Relaxed structures from a DFT study of these cases:
- an N vacancy with added 2 H near the interface of Al2O3 on Al0.25Ga0.75N(0001)
- an N vacancy near the interface of Al2O3 on Al0.25Ga0.75N(0001)

They can include metastable forms and reference structures, such as a clean host or a free molecule. Learned potentials proposed many of the starting structures, and made any amorphous part.

A periodic cell (Al71Ga56H6N74O79, net moment 1 μB), relaxed in r2SCAN:
286
Lattice="11.4785 0 0 -0.4415 11.47 0 -0.3357 -0.4538 23.5157" pbc="T T T"
N 3.491 0.885 0.007
N 5.575 3.176 0.022
N 8.72 2.398 0.139
N 2.528 4.001 0.117
N 10.945 4.797 0.107
N 7.838 5.494 0.052
N 0.801 10.089 0.05
N 0.355 1.682 0.185
N 4.707 6.289 0.198
N 6.918 8.59 0.177
N 3.948 9.325 0.248
N 6.537 0.161 0.303
N 1.734 7.082 0.271
N 10.038 7.845 0.32
N 9.115 10.918 0.327
Al 5.176 1.457 0.719
Ga 2.179 2.179 0.718
Ga 10.473 3.006 0.742
Ga 7.346 3.719 0.679
Ga 4.322 4.462 0.763
Ga 1.217 5.256 0.801
Ga 9.565 6 0.805
Ga 6.537 6.76 0.777
Al 3.484 7.571 0.845
Ga 0.353 8.353 0.849
Ga 2.565 10.621 0.755
Ga 10.959 11.339 0.802
Al 8.284 0.719 0.872
Ga 8.664 9.09 0.897
Al 5.665 9.835 0.855
N 8.243 0.684 2.745
N 5.173 1.394 2.656
N 2.153 2.17 2.685
N 10.516 2.971 2.691
N 7.397 3.728 2.671
N 4.314 4.491 2.715
N 1.238 5.306 2.749
N 6.521 6.797 2.726
N 3.397 7.56 2.728
N 5.66 9.891 2.736
N 2.553 10.669 2.708
N 10.952 11.371 2.74
N 9.61 6.015 2.754
N 0.394 8.309 2.787
N 8.723 9.09 2.808
Al 6.505 0.183 3.326
Al 3.445 0.934 3.325
Ga 0.367 1.7 3.346
Ga 8.735 2.477 3.341
Ga 5.639 3.195 3.309
Ga 2.547 3.976 3.336
Ga 4.751 6.283 3.349
Ga 3.868 9.367 3.346
Ga 10.949 4.748 3.372
Ga 7.83 5.502 3.352
Al 1.682 7.045 3.372
Ga 10.069 7.808 3.378
Ga 6.951 8.578 3.399
Ga 0.814 10.118 3.396
Ga 9.166 10.891 3.382
N 6.532 0.176 5.217
N 3.413 0.902 5.231
N 0.318 1.725 5.298
N 8.788 2.481 5.294
N 5.649 3.221 5.258
N 2.547 3.977 5.282
N 10.931 4.71 5.329
N 7.814 5.547 5.302
N 4.798 6.315 5.302
N 1.669 7.037 5.267
N 10.04 7.841 5.325
N 6.995 8.558 5.344
N 3.841 9.394 5.294
N 0.841 10.133 5.34
N 9.18 10.836 5.329
Ga -0.082 -0.078 5.948
Ga 8.295 0.682 5.904
Ga 5.185 1.431 5.879
Ga 2.111 2.188 5.942
Al 10.509 2.96 5.932
Ga 7.417 3.734 5.906
Ga 4.321 4.504 5.883
Ga 1.228 5.252 5.942
Ga 9.608 6.028 5.912
Al 6.533 6.806 5.906
Ga 3.434 7.584 5.908
Ga 0.354 8.332 5.928
Al 8.738 9.087 5.922
Ga 5.642 9.869 5.898
Al 2.567 10.655 5.936
N 5.205 1.448 7.802
N 10.503 2.911 7.837
N 4.27 4.49 7.823
N 6.535 6.805 7.795
N 8.756 9.098 7.818
N 5.602 9.871 7.836
N 2.598 10.642 7.84
N -0.046 -0.048 7.901
N 8.315 0.708 7.854
N 2.067 2.23 7.903
N 7.447 3.705 7.856
N 1.257 5.228 7.918
N 9.619 6.018 7.854
N 3.442 7.625 7.859
N 0.356 8.326 7.876
Al 8.755 2.451 8.444
Ga 5.636 3.226 8.428
Ga 4.76 6.287 8.406
Ga 6.964 8.618 8.438
Ga 6.534 0.187 8.466
Al 0.34 1.695 8.518
Al 2.572 3.957 8.476
Ga 10.909 4.721 8.486
Ga 7.842 5.52 8.463
Ga 1.685 7.057 8.484
Ga 10.064 7.799 8.491
Al 3.877 9.388 8.451
Ga 0.838 10.115 8.511
Ga 9.21 10.886 8.484
Ga 3.465 0.978 8.635
N 8.765 2.473 10.326
N 4.764 6.239 10.335
N 3.889 9.379 10.342
N 6.541 0.169 10.408
N 5.576 3.213 10.36
N 2.629 3.959 10.395
N 7.798 5.517 10.417
N 10.062 7.76 10.444
N 6.935 8.683 10.379
N 9.239 10.872 10.431
N 0.241 1.688 10.46
N 10.865 4.704 10.457
N 1.694 7.033 10.461
N 0.887 10.061 10.475
Ga 4.992 1.345 10.875
Ga 7.364 3.676 10.898
Ga 1.224 5.204 10.87
Ga 6.496 6.852 10.946
Ga 3.507 7.57 10.926
Ga 8.301 0.683 11.039
Al 10.431 2.947 11.027
Al 4.37 4.507 10.98
Ga 8.745 9.109 10.977
Al 5.603 9.928 11.002
Ga -0.038 -0.176 11.15
Ga 2.003 2.195 11.091
Ga 0.342 8.267 11.104
Al 2.608 10.548 11.134
Ga 9.529 6.003 11.152
H 2.526 0.666 11.722
H 8.369 0.717 12.576
O 7.312 3.359 12.745
O 1.102 5.075 12.695
O 6.549 7.354 12.72
O 4.684 2.025 12.757
O 4.713 4.773 12.753
O 3.817 7.546 12.778
O 9.037 8.959 12.813
O 5.327 9.973 12.763
O 10.375 3.022 12.856
O 2.56 10.05 12.937
O 1.787 2.59 13.011
O 8.979 6.12 12.999
O 0.227 7.914 13.031
O -0.269 10.728 12.984
H 2.646 9.087 13.102
Al 8.117 7.645 13.528
Al 5.656 3.349 13.587
Al 8.749 2.864 13.722
Al 0.458 3.662 13.677
Al 5.318 8.347 13.702
Al 3.977 6.07 13.772
Al 0.81 6.418 13.778
Al 3.265 2.16 13.857
Al 10.523 9.163 13.936
Al 4.117 10.812 13.886
Al 1.02 11.101 14.211
O 3.07 0.486 14.498
O 8.695 1.301 14.629
O -0.38 5.369 14.593
O 2.392 6.191 14.634
O 6.958 8.569 14.75
O 4.105 3.458 14.815
Al 9.311 5.714 14.781
O 5.517 0.46 14.922
O 5.075 6.804 14.909
O 4.265 9.351 14.902
O 9.002 3.964 15.04
O 9.595 7.613 14.981
O 0.442 0.78 15.129
O 6.658 2.913 15.082
O 0.705 9.597 15.133
O 9.464 10.205 15.11
Al 10.153 0.456 15.285
O 0.788 3.369 15.416
Al 7.08 1.125 15.457
O 7.507 5.861 15.524
Al 8.001 9.544 15.837
Al 6.493 7.24 16.002
Al 7.484 4.141 16.169
Al -0.137 4.759 16.34
Al 2.356 6.347 16.405
O 7.281 11.019 16.417
Al 4.712 0.771 16.521
Al 4.333 3.837 16.538
Al 0.523 1.954 16.579
Al 4.036 9.034 16.582
O 2.525 8.098 16.73
O 10.283 1.305 16.802
O 9.735 5.702 16.819
Al 0.975 9.076 16.782
O 0.73 6.172 16.857
Al 9.635 7.482 16.907
O 7.976 8.177 16.978
O 6.274 1.393 17.125
O 3.824 2.21 17.099
O 5.905 4.405 17.202
O 5.314 7.946 17.228
O 3.25 5.082 17.254
O 10.789 8.783 17.308
O 3.992 10.672 17.334
O -0.218 3.431 17.576
O 8.478 3.712 17.663
Al 7.248 0.268 17.977
O 1.521 1.327 17.989
Al 9.609 2.41 17.987
O 1.573 9.799 18.347
Al 9.06 5.261 18.558
O 8.518 1.131 18.71
Al 3.246 2.224 18.799
O 9.712 7.129 18.871
Al 5.069 7.573 18.948
Al 5.874 4.532 19.025
Al 10.268 9.206 18.984
Al 1.532 -0.093 19.093
O 5.925 10.703 19.105
O 2.099 3.592 19.189
Al 2.922 5.214 19.233
O 8.676 10.033 19.187
O -0.624 10.919 19.183
O 4.637 5.909 19.272
O 1.684 6.558 19.344
O 3.749 8.732 19.259
Al 4.109 10.568 19.261
Al 0.278 3.389 19.351
O 3.407 0.52 19.463
O 10.589 2.069 19.502
O 4.77 3.179 19.5
O 10.625 4.856 19.499
Al 1.95 8.362 19.52
Al 9.881 0.405 19.591
O 7.505 5.126 19.56
Al -0.189 6.58 19.694
Al 7.121 9.581 19.726
O 6.501 7.994 19.803
O 0.125 8.428 19.945
O 1.589 -0.351 21.01
O 6.705 1.988 21.2
O 0.548 3.554 21.216
O 3.039 5.036 21.161
O 3.987 10.527 21.195
O 9.302 0.523 21.303
O 2.051 8.582 21.337
O 3.392 2.203 21.415
Al 5.217 2.845 21.412
O 5.777 4.668 21.406
O 8.924 3.765 21.457
Al 7.576 5.04 21.505
O 10.819 6.295 21.458
O 7.24 9.662 21.492
Al 3.176 0.377 21.557
O 8.016 6.834 21.595
O 4.817 7.548 21.581
O 10.015 9.194 21.599
Al 0.474 9.512 21.624
Al 10.581 4.472 21.715
Al 8.323 2.034 21.762
Al 2.235 3.559 21.76
Al 6.622 7.98 21.758
Al 4.459 5.804 21.853
Al 3.669 8.912 21.907
Al 9.622 7.457 22.012
Al 8.745 10.39 22.031
H 0.012 1.203 22.679
H 6.229 -0.311 22.794
H 1.362 6.65 22.766

A periodic cell (Al71Ga56H6N74O79, charge +2, net moment 1 μB), relaxed in r2SCAN:
286
Lattice="11.4785 0 0 -0.4415 11.47 0 -0.3357 -0.4538 23.5157" pbc="T T T"
N 3.496 0.886 0.023
N 5.58 3.176 0.035
N 2.527 3.996 0.123
N 10.956 4.789 0.146
N 7.847 5.493 0.067
N 0.803 10.088 0.065
N 0.362 1.678 0.203
N 8.73 2.398 0.152
N 4.715 6.29 0.198
N 6.924 8.594 0.185
N 6.542 0.163 0.319
N 1.74 7.077 0.281
N 10.048 7.84 0.326
N 3.951 9.33 0.26
N 9.12 10.921 0.326
Al 5.182 1.454 0.729
Ga 2.185 2.176 0.731
Ga 7.356 3.717 0.688
Ga 10.482 2.995 0.762
Ga 4.323 4.465 0.762
Ga 1.231 5.254 0.821
Ga 9.574 6.001 0.82
Ga 6.543 6.764 0.778
Al 3.492 7.571 0.847
Ga 2.567 10.621 0.765
Ga 10.961 11.335 0.808
Al 8.291 0.717 0.88
Ga 0.361 8.348 0.854
Ga 8.673 9.091 0.897
Al 5.671 9.835 0.861
N 5.187 1.387 2.678
N 2.167 2.16 2.708
N 10.531 2.959 2.713
N 7.414 3.72 2.684
N 4.325 4.485 2.724
N 6.534 6.79 2.735
N 3.409 7.551 2.736
N 5.673 9.882 2.748
N 2.564 10.661 2.73
N 8.258 0.675 2.759
N 1.253 5.296 2.77
N 9.625 6.006 2.77
N 0.407 8.298 2.797
N 8.738 9.083 2.816
N 10.963 11.363 2.753
Al 6.524 0.171 3.328
Al 3.459 0.923 3.333
Ga 8.75 2.467 3.349
Ga 5.654 3.194 3.305
Ga 2.561 3.968 3.342
Ga 4.764 6.277 3.349
Ga 3.884 9.353 3.341
Ga 0.379 1.687 3.354
Ga 10.963 4.737 3.382
Ga 7.845 5.496 3.352
Al 1.696 7.037 3.38
Ga 10.083 7.8 3.38
Ga 6.967 8.57 3.4
Ga 0.82 10.105 3.395
Ga 9.18 10.882 3.388
N 6.56 0.154 5.231
N 3.437 0.883 5.267
N 0.34 1.706 5.322
N 8.812 2.463 5.312
N 5.674 3.217 5.267
N 2.565 3.962 5.303
N 10.952 4.691 5.347
N 7.837 5.535 5.309
N 4.815 6.302 5.314
N 1.687 7.021 5.284
N 10.06 7.826 5.336
N 3.863 9.37 5.302
N 9.204 10.823 5.347
N 7.014 8.547 5.357
N 0.851 10.112 5.35
Ga 5.234 1.425 5.841
Ga 8.324 0.666 5.909
Ga 2.12 2.181 5.926
Al 10.532 2.943 5.948
Ga 7.451 3.726 5.898
Ga 4.339 4.496 5.881
Ga 9.633 6.014 5.911
Al 6.554 6.79 5.9
Ga 3.451 7.566 5.914
Ga 0.369 8.311 5.935
Al 8.76 9.071 5.924
Ga 5.658 9.846 5.901
Al 2.577 10.608 5.903
Ga -0.062 -0.097 5.961
Ga 1.244 5.24 5.952
N 5.262 1.443 7.798
N 4.289 4.476 7.834
N 6.561 6.784 7.794
N 8.784 9.079 7.828
N 2.606 10.593 7.836
N -0.017 -0.069 7.932
N 8.338 0.686 7.876
N 10.541 2.881 7.866
N 7.487 3.689 7.858
N 1.283 5.199 7.939
N 9.654 5.998 7.859
N 3.457 7.61 7.881
N 0.381 8.302 7.895
N 5.61 9.846 7.864
N 2.112 2.19 7.952
Ga 3.504 0.917 8.314
Ga 5.679 3.247 8.388
Ga 4.786 6.282 8.399
Ga 6.997 8.588 8.427
Ga 6.57 0.151 8.45
Al 8.786 2.432 8.456
Al 2.598 3.944 8.502
Ga 10.934 4.699 8.499
Ga 7.881 5.51 8.452
Ga 1.703 7.029 8.505
Ga 10.087 7.774 8.5
Al 3.886 9.356 8.475
Ga 0.835 10.078 8.532
Ga 9.234 10.86 8.494
Al 0.365 1.667 8.566
H 3.905 0.863 10.109
N 5.632 3.276 10.336
N 4.793 6.251 10.325
N 6.539 0.136 10.427
N 8.78 2.448 10.35
N 2.654 3.934 10.422
N 7.847 5.519 10.406
N 6.965 8.656 10.368
N 3.863 9.405 10.398
N 9.251 10.849 10.448
N 0.287 1.667 10.517
N 10.89 4.673 10.473
N 1.712 7.009 10.492
N 10.078 7.73 10.458
N 0.86 10.018 10.515
Ga 5.335 1.51 10.908
Ga 7.436 3.72 10.92
Ga 1.24 5.178 10.902
Ga 6.536 6.827 10.943
Al 4.377 4.536 10.961
Ga 3.519 7.533 10.98
Ga 8.77 9.078 11.002
Al 5.64 9.856 10.977
Ga 8.347 0.653 11.057
Al 10.452 2.925 11.055
Ga -0.042 -0.184 11.197
Ga 2.036 2.209 11.247
Ga 9.568 5.977 11.175
Ga 0.332 8.201 11.161
Al 2.502 10.365 11.253
H 8.301 0.672 12.591
O 4.967 1.954 12.741
O 4.688 4.724 12.724
O 1.063 5.057 12.731
O 6.654 7.249 12.721
O 5.399 9.806 12.72
O 7.315 3.43 12.762
O 3.893 7.43 12.789
O 9.09 8.937 12.828
O 10.35 3.001 12.888
O 9.084 6.067 13.032
O -0.207 10.731 12.995
O 2.651 10.749 12.973
O 1.762 2.55 13.087
O 0.239 7.891 13.088
H 5.105 1.264 13.457
Al 5.64 3.446 13.625
Al 8.205 7.602 13.558
Al 8.712 2.862 13.743
Al 0.394 3.662 13.715
Al 5.382 8.166 13.695
Al 3.95 5.973 13.826
Al 0.794 6.389 13.846
Al 4.225 10.546 13.814
Al 10.582 9.212 13.962
Al 1.54 -0.253 14.246
O 8.596 1.284 14.608
Al 2.653 2.53 14.634
O 5.423 0.426 14.691
O -0.334 5.199 14.695
O 2.374 6.175 14.677
O 6.98 8.499 14.738
Al 9.315 5.662 14.837
O 4.063 3.649 14.869
O 5.117 6.682 14.914
O 4.325 9.211 14.896
O 0.325 0.844 15.045
O 9.642 7.56 15.002
O 2.921 0.821 15.118
O 6.586 2.923 15.088
O 8.981 3.915 15.083
O 9.43 10.194 15.108
O 0.728 9.701 15.154
Al 10.07 0.455 15.264
Al 6.958 1.081 15.404
O 1.182 3.246 15.392
O 7.526 5.834 15.53
Al 7.958 9.538 15.829
Al 6.505 7.203 16.029
Al 7.452 4.133 16.197
Al 4.384 0.786 16.348
Al 2.351 6.416 16.442
O 7.171 11.002 16.352
Al -0.179 4.894 16.5
Al 0.493 1.897 16.592
Al 4.348 3.949 16.631
Al 4.038 9.03 16.594
O 2.506 8.153 16.724
O 10.23 1.293 16.784
O 9.712 5.723 16.84
Al 0.968 9.146 16.805
O 0.705 6.307 16.858
Al 9.636 7.516 16.928
O 6.055 1.312 16.979
O 7.966 8.174 16.971
O 3.756 2.344 17.121
O 5.301 7.916 17.227
O 5.923 4.462 17.268
O 3.231 5.172 17.314
O 10.775 8.833 17.318
O 3.908 10.681 17.26
O -0.191 3.419 17.46
O 8.453 3.738 17.676
Al 7.087 0.283 17.899
Al 9.515 2.388 17.948
O 1.451 1.315 17.999
O 1.553 9.826 18.389
O 8.409 1.106 18.626
Al 9.042 5.281 18.592
Al 3.279 2.27 18.846
O 9.7 7.149 18.872
Al 5.058 7.585 18.963
Al 10.247 9.226 19.01
Al 1.493 -0.071 19.127
Al 5.878 4.565 19.116
O 5.853 10.702 19.065
O 2.083 3.606 19.198
O 3.726 8.738 19.231
O 8.642 10.045 19.183
Al 4.041 10.579 19.217
O -0.664 10.941 19.218
Al 0.254 3.369 19.317
Al 2.899 5.241 19.272
O 4.627 5.926 19.332
O 3.379 0.548 19.446
O 10.495 2.095 19.432
O 10.668 4.874 19.385
O 1.667 6.576 19.354
Al 9.795 0.4 19.544
O 4.781 3.191 19.528
Al 1.931 8.377 19.537
O 7.52 5.144 19.6
Al -0.197 6.588 19.699
Al 7.076 9.627 19.727
O 6.493 8.022 19.804
O 0.107 8.434 19.962
O 1.574 -0.334 21.031
O 6.712 2.007 21.214
O 0.518 3.526 21.201
O 3.018 5.042 21.181
O 3.958 10.536 21.178
O 9.276 0.536 21.276
O 2.042 8.593 21.349
O 3.386 2.208 21.419
Al 5.22 2.846 21.446
O 5.781 4.678 21.405
O 10.784 6.257 21.443
O 8.94 3.774 21.469
Al 7.586 5.053 21.538
O 7.212 9.695 21.495
Al 3.168 0.382 21.57
O 8.005 6.85 21.61
O 4.81 7.568 21.588
O 10 9.196 21.606
Al 0.464 9.523 21.637
Al 8.328 2.043 21.774
Al 2.214 3.555 21.76
Al 10.587 4.451 21.776
Al 4.454 5.819 21.846
Al 6.616 8.002 21.757
Al 3.661 8.93 21.915
Al 9.618 7.455 22.016
Al 8.734 10.403 22.023
H 0.022 1.2 22.697
H 6.239 -0.31 22.809
H 1.373 6.64 22.775

A periodic cell (Al71Ga56H6N74O79, net moment 1 μB), relaxed in r2SCAN:
286
Lattice="11.4785 0 0 -0.4415 11.47 0 -0.3357 -0.4538 23.5157" pbc="T T T"
N 3.495 0.888 0.011
N 5.58 3.18 0.034
N 8.728 2.4 0.145
N 2.532 4.002 0.117
N 10.951 4.798 0.109
N 7.846 5.498 0.063
N 0.803 10.092 0.058
N 0.359 1.684 0.19
N 4.714 6.293 0.2
N 6.924 8.593 0.179
N 3.95 9.33 0.249
N 6.541 0.165 0.308
N 1.738 7.083 0.274
N 10.043 7.846 0.326
N 9.116 10.921 0.326
Al 5.179 1.459 0.719
Ga 2.185 2.18 0.715
Ga 10.48 3.008 0.743
Ga 7.355 3.722 0.68
Ga 4.324 4.467 0.76
Ga 1.222 5.256 0.8
Ga 9.574 6.001 0.807
Ga 6.542 6.764 0.776
Al 3.489 7.575 0.84
Ga 0.357 8.354 0.848
Al 5.669 9.836 0.85
Ga 2.568 10.624 0.752
Ga 10.959 11.341 0.801
Al 8.289 0.722 0.872
Ga 8.668 9.093 0.897
N 8.25 0.685 2.749
N 5.181 1.395 2.664
N 2.16 2.169 2.691
N 10.523 2.97 2.698
N 7.409 3.73 2.677
N 4.319 4.493 2.718
N 6.528 6.8 2.731
N 3.402 7.56 2.727
N 5.667 9.89 2.735
N 2.558 10.67 2.714
N 10.955 11.374 2.745
N 1.244 5.303 2.753
N 9.618 6.015 2.759
N 0.4 8.308 2.789
N 8.729 9.092 2.812
Al 6.515 0.179 3.321
Al 3.451 0.933 3.322
Ga 0.374 1.7 3.348
Ga 8.743 2.476 3.345
Ga 5.648 3.203 3.3
Ga 2.554 3.975 3.335
Ga 4.757 6.285 3.346
Ga 3.876 9.364 3.336
Ga 10.954 4.747 3.375
Ga 7.839 5.505 3.352
Al 1.688 7.045 3.37
Ga 10.075 7.808 3.377
Ga 6.958 8.58 3.401
Ga 0.815 10.117 3.389
Ga 9.171 10.892 3.386
N 6.546 0.167 5.217
N 3.425 0.898 5.241
N 0.331 1.725 5.311
N 8.798 2.475 5.306
N 5.664 3.231 5.255
N 2.555 3.97 5.29
N 10.934 4.705 5.334
N 7.825 5.55 5.306
N 4.805 6.315 5.303
N 1.674 7.032 5.267
N 10.046 7.841 5.326
N 3.853 9.386 5.287
N 0.841 10.13 5.337
N 9.187 10.837 5.338
N 7.002 8.561 5.353
Ga 5.215 1.438 5.838
Ga 8.302 0.678 5.916
Ga 2.118 2.187 5.94
Al 10.518 2.957 5.944
Ga 7.435 3.739 5.905
Ga 4.329 4.509 5.881
Ga 1.231 5.247 5.94
Ga 9.619 6.031 5.919
Al 6.541 6.806 5.905
Ga 3.439 7.581 5.908
Ga 0.358 8.328 5.93
Al 8.748 9.085 5.93
Ga 5.645 9.864 5.907
Al 2.57 10.632 5.905
Ga -0.078 -0.079 5.955
N 5.252 1.468 7.772
N 4.278 4.495 7.825
N 6.544 6.806 7.793
N 8.771 9.097 7.827
N 2.598 10.616 7.813
N -0.045 -0.042 7.909
N 8.31 0.703 7.877
N 2.102 2.202 7.948
N 10.518 2.9 7.856
N 7.468 3.711 7.86
N 1.262 5.202 7.908
N 9.636 6.023 7.862
N 3.442 7.624 7.857
N 0.367 8.325 7.873
N 5.597 9.872 7.857
Ga 3.517 0.925 8.426
Ga 5.656 3.253 8.408
Ga 4.765 6.303 8.412
Ga 6.978 8.614 8.439
Ga 6.53 0.185 8.478
Al 0.352 1.686 8.55
Al 8.765 2.447 8.456
Al 2.586 3.961 8.488
Ga 10.914 4.718 8.498
Ga 7.859 5.533 8.467
Ga 1.684 7.038 8.479
Ga 10.086 7.801 8.521
Al 3.866 9.376 8.478
Ga 0.83 10.114 8.521
Ga 9.214 10.883 8.5
N 8.761 2.46 10.343
N 5.598 3.277 10.347
N 4.769 6.269 10.329
N 6.448 0.193 10.447
N 2.64 3.979 10.404
N 7.815 5.537 10.417
N 1.679 6.98 10.423
N 6.947 8.692 10.373
N 3.862 9.392 10.364
N 0.818 10.086 10.449
N 0.275 1.7 10.502
N 10.856 4.689 10.47
N 10.086 7.764 10.471
N 9.211 10.888 10.45
Ga 5.111 1.52 10.95
Ga 7.403 3.718 10.912
Ga 1.207 5.199 10.882
H 3.082 1.176 10.968
Al 4.378 4.56 10.982
Ga 6.5 6.861 10.962
Ga 3.461 7.555 11.004
Ga 8.76 9.104 11.006
Al 5.589 9.89 10.973
Ga 8.275 0.68 11.066
Al 10.427 2.94 11.054
Ga -0.056 -0.174 11.178
Ga 1.975 2.32 11.185
Ga 9.544 6.018 11.181
Ga 0.394 8.244 11.194
Al 2.417 10.043 11.417
H 2.068 8.668 12.172
H 8.277 0.679 12.6
O 7.323 3.345 12.741
O 4.75 4.736 12.739
O 1.123 5.014 12.715
O 6.633 7.323 12.731
O 5.359 9.872 12.718
O 4.695 2.019 12.798
O 3.963 7.397 12.778
O 9.06 8.978 12.836
O 10.375 2.99 12.88
O 2.656 10.952 12.942
O 9.009 6.09 13.017
O -0.192 10.716 12.982
O 1.808 2.492 13.074
O 0.115 7.825 13.101
Al 5.681 3.363 13.607
Al 8.181 7.639 13.566
Al 0.451 3.623 13.725
Al 5.346 8.245 13.697
Al 8.739 2.843 13.756
Al 4.005 5.982 13.825
Al 0.813 6.371 13.807
Al 4.232 10.72 13.814
Al 10.577 9.204 13.944
Al 3.295 2.174 13.989
Al 1.583 -0.262 14.232
O 8.668 1.271 14.628
O -0.375 5.31 14.609
O 2.403 6.163 14.649
O 5.513 0.423 14.812
O 4.141 3.547 14.835
Al 9.319 5.685 14.811
O 6.964 8.543 14.765
O 5.108 6.737 14.946
O 4.258 9.291 14.85
O 9.575 7.578 15.006
O 0.396 0.819 15.064
O 3.035 0.767 15.075
O 6.671 2.905 15.079
O 9.009 3.935 15.068
O 0.769 9.68 15.132
O 9.475 10.189 15.127
Al 10.138 0.447 15.284
Al 7.024 1.086 15.442
O 0.844 3.365 15.448
O 7.524 5.836 15.55
Al 7.998 9.534 15.851
Al 6.512 7.222 16.028
Al 7.482 4.125 16.192
Al 4.473 0.773 16.363
Al -0.119 4.741 16.365
Al 2.354 6.362 16.417
O 7.252 11.005 16.407
Al 4.033 9.034 16.544
Al 0.539 1.93 16.569
Al 4.338 3.876 16.585
O 2.517 8.109 16.728
O 10.29 1.28 16.805
O 9.748 5.682 16.836
Al 0.993 9.123 16.778
O 0.731 6.166 16.861
Al 9.645 7.469 16.914
O 6.133 1.337 17.04
O 7.983 8.169 16.999
O 3.812 2.292 17.156
O 5.918 4.419 17.235
O 5.308 7.955 17.225
O 3.256 5.126 17.292
O 10.807 8.778 17.298
O 3.941 10.664 17.288
O -0.228 3.411 17.58
O 8.47 3.701 17.681
Al 7.147 0.289 17.935
O 1.494 1.328 18.005
Al 9.592 2.387 17.973
O 1.568 9.812 18.369
Al 9.071 5.246 18.567
O 8.467 1.104 18.664
Al 3.277 2.248 18.837
O 9.723 7.122 18.871
Al 5.061 7.583 18.944
Al 10.27 9.205 18.974
Al 1.512 -0.08 19.105
Al 5.885 4.547 19.057
O 5.889 10.699 19.085
O 2.099 3.597 19.22
Al 2.915 5.228 19.244
O 8.673 10.019 19.202
Al 4.073 10.569 19.21
O -0.64 10.92 19.186
O 4.641 5.919 19.305
O 3.736 8.729 19.266
Al 0.269 3.354 19.351
O 1.676 6.565 19.354
O 3.396 0.53 19.469
O 10.538 2.058 19.502
O 4.792 3.191 19.543
O 10.634 4.843 19.516
Al 1.939 8.369 19.527
Al 9.834 0.383 19.565
O 7.52 5.13 19.578
Al -0.187 6.578 19.701
Al 7.1 9.599 19.716
O 6.493 8.004 19.803
O 0.116 8.433 19.954
O 1.578 -0.342 21.021
O 6.709 1.988 21.22
O 0.539 3.518 21.225
O 3.032 5.046 21.175
O 3.978 10.53 21.188
O 9.283 0.519 21.292
O 2.043 8.586 21.347
O 3.396 2.205 21.423
Al 5.225 2.851 21.423
O 5.787 4.679 21.424
Al 3.179 0.376 21.547
O 8.925 3.767 21.47
Al 7.584 5.047 21.515
O 10.821 6.293 21.466
O 7.225 9.674 21.489
O 8.017 6.842 21.602
O 4.817 7.558 21.593
O 10.013 9.195 21.618
Al 0.467 9.518 21.625
Al 10.585 4.467 21.706
Al 6.62 7.989 21.75
Al 8.33 2.035 21.763
Al 2.233 3.557 21.751
Al 4.462 5.813 21.849
Al 3.666 8.921 21.899
Al 9.625 7.459 22.016
Al 8.737 10.389 22.024
H 0.018 1.207 22.684
H 6.234 -0.305 22.798
H 1.365 6.65 22.768
